Within OFR2, Mg2YAg (space group F-43m) is found to have a density of states within about 0.2 eV of the Fermi energy of 0.590 states/eV per atom and a ⟨v_F⟩ of 4.395 10⁵ m/s.
InPu(101) (space group No. 123) (t_film = 10.5 Å) was studied in DFT (r2SCAN), where its density of states within about 0.2 eV of the Fermi energy equals 1.219 states/eV per atom, its spin polarization near the Fermi level equals 77.40 % and its highest spin magnetic moment among all atomic sites equals 5.610 μB.
Within hybrid DFT (HSE06), CuZr6As2(10-10) (space group No. 189) (t_film = 6.4 Å) is found to have a density of states within about 0.2 eV of the Fermi energy of 1.053 states/eV per atom.
A (100)-oriented film of RuTi2Si2 (~9 Å thick, indexed on the ordered crystal's axes, outermost Ti replaced by Ta) was studied in DFT (PBEsol), where its density of states within about 0.2 eV of the Fermi energy equals 0.510 states/eV per atom.